Simulation summary

r2SCAN meta-GGA gives W3MoGe2Si6 in C2/m a lattice parameter a of 8.534 Å, a lattice constant b of 3.239 Å, a lattice constant c of 12.53 Å, a calculated density of 9.623 g/cm³, an average nearest-neighbor distance of 2.603 Å and a conventional-cell β of 106.8 deg. DFT (PBE) predicts that tetragonal Sr₂IrO₄ in I4/mmm (under 1.5 GPa pressure) has a lattice parameter a of 3.942 Å, a lattice constant c of 12.70 Å, a calculated density of 7.259 g/cm³, an average nearest-neighbor distance of 2.129 Å, a distance from iridium to the closest atom in its first coordination shell of 1.971 Å and a longest Ir bond length in the first coordination shell of 2.074 Å. Measurements on Sr2IrO4 (K2MgF4 type, I4/mmm) at ambient pressure find a = 3.89, c = 12.92 Å. DFT (PBE) predicts that orthorhombic Hf₂MoMnAl₂ in Amm2 has a lattice parameter a of 8.612 Å, a lattice constant b of 5.247 Å, a lattice constant c of 8.907 Å, a calculated density of 9.272 g/cm³, an average nearest-neighbor distance of 2.693 Å and a distance from molybdenum to the closest atom in its first coordination shell of 2.512 Å. DFT (PBE) predicts that orthorhombic MgSnO₂ in Imma has a lattice parameter a of 5.555 Å, a lattice constant b of 5.594 Å, a lattice constant c of 9.296 Å, a calculated density of 4.024 g/cm³ and an average nearest-neighbor distance of 2.065 Å.